Computed values

NpIClF (space group R3m, #160)
functional: r²SCAN+rVV10
other spins edge below the valence band top: 0.92 eV
other spins edge above the conduction band bottom: 0.79 eV